{"formula": "tetragonal MoCu2Se4", "sg": "I-42m", "xc": "HSE12s", "calculated minimum vertical band gap [eV]": 1.752, "reciprocal of the direction-averaged inverse hole effective mass [m0]": 0.655}
{"formula": "tetragonal Sr2SbBr", "sg": "I4_1/amd", "case": "(100) slab, 9.7 Å slab", "xc": "DFT-HSE06", "calculated minimum vertical band gap [eV]": 1.699}
{"formula": "tetragonal MoAl2O6", "sg": "P4_2/mnm", "case": "(001) slab, 17.1 Å slab", "xc": "LAK", "calculated minimum vertical band gap [eV]": 1.658}
{"formula": "tetragonal AuKC2", "sg": "P4/mmm", "case": "(110) slab, 6.0 Å slab", "xc": "HSE12", "calculated minimum vertical band gap [eV]": 3.639}
{"formula": "SrCuInS3", "sg": "P21/m", "case": "(010) surface, 7.8 Å film", "xc": "PBEsol+U", "calculated minimum vertical band gap [eV]": 1.694}
{"formula": "monoclinic Al2Cs2P2S", "sg": "C2/m", "xc": "TASK", "calculated minimum vertical band gap [eV]": 3.227}
{"formula": "cubic PtSrRa2O6", "sg": "Fm-3m", "case": "(110) slab, 6.1 Å slab", "xc": "DFT-HSE06", "remark": "doubtful", "calculated minimum vertical band gap [eV]": 0.621}
{"formula": "rhombohedral ordered Ga0.25Al0.75P0.25Sb0.75", "sg": "R3m", "case": "(11-20) slab, 8.5 Å slab", "xc": "DFT-HSE06", "calculated minimum vertical band gap [eV]": 1.808}
{"formula": "CdHg2ZnS4", "sg": "I-42m", "case": "(100) surface, 5.7 Å film", "xc": "DFT-HSE06", "calculated minimum vertical band gap [eV]": 2.235}
{"formula": "monoclinic cobalt phosphosulfide", "sg": "P2_1/c", "case": "(010) slab, 13.4 Å slab", "xc": "DFT-HSE06", "calculated minimum vertical band gap [eV]": 0.971}
{"formula": "monoclinic ordered Rb0.5K0.5SbS2", "sg": "C2", "case": "(100) slab, 15.2 Å slab", "xc": "r2SCAN+D3(BJ)", "calculated minimum vertical band gap [eV]": 2.011}
{"formula": "cubic TlKCl2", "sg": "Fm-3m", "xc": "PBEsol+SOC", "calculated minimum vertical band gap [eV]": 4.016}